DFT results

rev-vdW-DF2//r²SCAN+rVV10 predicts that tetrakis(ethylmethylamido)hafnium adsorbed on a full inhibitor layer of butanethiol (bound by BuSH → C4H9* + S* + ½ H2; 2.7 per nm²) on clean tungsten (110) surface (1.48 nm² periodic slab model) (remark: not checked against measurements; its electronic state is in doubt) has a molecular adsorption energy (negative if bound) of -0.97 eV. DFT (LDA) gives anatase-type TiO2 doped with 2 Ti-site Y and 2 O-site Cl per 8 formula units (lowest-energy configuration found, relaxed to zero stress, space group P-1, parent anatase axes with a ≤ b, single domain at 0 K and constant strain) (remark: the same calculation in r2SCAN+rVV10 missed its lab check; functionals give different forms of the anatase cell) a permittivity between fields of ±1 MV/cm (along b) of 41.6, a polarization induced by 1 MV/cm (along b) of 3.59 μC/cm² and an energy density stored at 1 MV/cm (along b) of 1.79 J/cm³.